Crystal, Symmetry, System, Method, Remark, Result
a free-standing (111) film of 6 cation layers cut from monoclinic (P21/c) HfO2, -, bare, r2SCAN+rVV10, not checked against measurements, mean surface M–(μ_2-O) bond distance 1.99 Å; mean Bader charge q_B of μ_2-O at the surface -1.26 e; mean surface M–(μ_3-O) bond distance 2.14 Å; mean Bader charge q_B of μ_3-O at the surface -1.33 e; mean surface M–(μ_4-O) bond distance 2.20 Å; mean Bader charge q_B of μ_4-O at the surface -1.34 e
Pca2_1 ZrO2:Ge (6.25% of cation sites) with the dopants placed in successive adjacent cation planes perpendicular to the polar phase's c axis, -, "fully relaxed Zr30Ge2O64 supercell, single-domain, x_1 along the long axis and x_3 along P, with P referenced to fluorite", DFT-LDA, not checked against measurements, stiffness matrix element C11 352 GPa; stiffness matrix element C22 374 GPa; stiffness matrix element C33 384 GPa; stiffness matrix element C23 134 GPa; stiffness matrix element C13 120 GPa; stiffness matrix element C12 141 GPa
CaAgBi, #194, cell and coordinates from the r²SCAN meta-GGA, PBEsol + Boltzmann transport with a constant mean free path, "the same calculation in r2SCAN missed its lab check; without dispersion, so weakly bound layers or chains may lie too far apart; its Fermi surface is small, so slight doping could change this greatly; the mean Hall coefficient's sign depends on the scattering that is assumed; so anisotropic that a polycrystal's value can lie far from the mean", "ordinary low-field Hall coefficient R_H for B ∥ a at 295 K (negative for electrons) -112 ×10⁻¹⁰ m³/C; ordinary weak-field Hall coefficient at 295 K with the field along the c axis (negative for electron-like carriers) -75.7 ×10⁻¹⁰ m³/C; 295 K ordinary Hall coeff. (low field, avg. over directions, − for electrons, + for holes) -99.9 ×10⁻¹⁰ m³/C"
the Σ13 (431)[-111] symmetric tilt grain boundary in fcc Al, -, -, r2SCAN meta-GGA, -, nearest-neighbour Al–Al spacing (minimum) 2.59 Å
CoSi2(223) slab, -, "CaF2 type, unreconstructed, vicinal of (111), intact Si-Co-Si terrace layer, lowest-energy edge (PBEsol, midpoint μ), min. CN = 5 at Si, ΔN_Si = +1 per period vs. bulk + terraces", RPBE on rescaled PBEsol geometries, not checked against measurements, work function 4.8 eV
amorphous InGaZnO4 of low density (5.53 g/cm³), -, "In atom (neighbours O at 2.05, 2.30, 2.33 and 2.35 Å; nearest metal In at 3.22 Å; 2.09 Å from the defect) with the most spin in its sphere at an O vacancy (charge +1; the missing O was bonded to 3 In; nearest metals In at 2.1 Å, In at 2.3 Å, In at 2.4 Å, Ga at 3.6 Å and Zn at 3.7 Å)", r2SCAN meta-GGA, a learned potential made the glass; this form is never the stable one in HSE06, spin-up minus spin-down s-electron count in the atomic PAW sphere 0.159 electrons; p-projected spin density integrated over the atomic PAW sphere 0.059 electrons; d contribution to the atomic spin moment inside the PAW sphere -0.004 electrons
gas-phase TS for HfI4 + Si(NH2)(OSiH3)3 → Hf(NHSi(OSiH3)3)I3 + HI, -, singlet path; second reactant: a molecular model of an amino group on oxide; surface modeled: silicon oxynitride, ωB97X-D3(BJ), "another of the model's groups binds in the highest saddle, which may lie too low", breaking Hf–I bond length 3.14 Å; Mayer bond order of the breaking Hf–I bond 0.42; breaking H–N bond length 1.84 Å; Mayer bond order of the breaking H–N bond 0.07; r(Hf–N) for the bond being formed 2.13 Å; Hf–N Mayer bond order (forming bond) 0.84
the gas-phase reaction BEtCl2 → BHCl2 + C2H4, -, -, r2SCAN-D4//PBE0-D3(BJ), the same calculation in ωB97M-V missed its lab check, Δ‡H at 298 K (one step) 178.0 kJ/mol
pseudomorphic Ni film on Co(0001), -, 1 monolayer, r2SCAN+rVV10, -, "work function, φ 4.77 eV; shortest adlayer–Co(substrate) interatomic distance, first adlayer 2.44 Å; net atomic charge from Bader analysis, per first-layer atom -0.09 e; absolute Hirshfeld spin moment per atom of the top layer 0.82 μB; d-band center of the top layer relative to the Fermi level -1.92 eV"
pristine (110) facet of W, -, "ordered monolayer of the thiol C12H10S (R-SH → RS* + ½ H2, R = biphenyl-4-yl), Γ = 4.04 molecules nm⁻², 2/cell", BEEF-vdW on rev-vdW-DF2 geometries, not checked against measurements, "per-molecule reaction energy ΔE_r (from the uncoated surface and gaseous reactant, ΔE_r < 0 favorable) -2.52 eV; bare-surface work function Φ_0 5.07 eV"
bixbyite In2O3, #206, "point defect Co_In, charge 0, spin 2, on the In site with 6 O at a mean 2.18 Å, about S6 symmetry, nucleus: Co with 6 O at 2.06 to 2.08 Å, part of the defect and with the most spin", r2SCAN on HSE06 geometries, not checked against measurements, e²Qq/h (⁵⁹Co) -158 MHz
Y2Al, #62, "r2SCAN-relaxed structure, b < a < c", LAK, -, "specific Sharvin conductance, (111) plane 0.287 ×10¹⁵ S/m²"
lone Cu adatom on an Bi-doped Cu(111) surface (1/4 of top-layer sites substituted), -, -, RPBE, the same calculation in r2SCAN+rVV10 missed its lab check on metal adatoms; the added element's arrangement is assumed, "E_ads (vs. isolated atom, negative = bound) -2.105 eV"
"surface reaction CH2CHNH_ads → CH2CHN_ads + H_ads on NiAl(110), Al/Ni termination", -, -, harmonic transition-state theory on RPBE//rev-vdW-DF2, -, "log₁₀ of the forward rate constant k_f (s⁻¹) at 200 °C 6.7; log₁₀ of the forward rate constant k_f (s⁻¹) at 300 °C 8.1; log₁₀ of the forward rate constant k_f (s⁻¹) at 400 °C 9.1; common logarithm of the rate constant of the back reaction in s⁻¹ per site, at 300 °C and unit coverages 6.5"
H2O on clean IrO2(110), -, "molecular adsorbate, areal density 0.83 nm⁻²", RPBE, the same calculation in r2SCAN+rVV10 missed its lab check; the thin slab distorts, adsorption energy E_ads (negative = exothermic) -1.10 eV
amorphous carbon hydrogenated to 36 at.% H (model composition C96H54), -, "one Ne atom, site: one cell's bottleneck, ring: 21 C, center to nearest atom of undisturbed glass: 1.44 Å, shortest contact: Ne–H 1.91 Å", r2SCAN+rVV10, the glass is a bond-switching model, jump length across the barrier 5.4 Å; max net atomic shift over the hop (glass atoms only) 0.2 Å; ΔE‡ for that one hop from the shallower to the deeper site (coarser settings) 0.70 eV; E_TS − E(deeper site) for that single hop at coarser settings 0.84 eV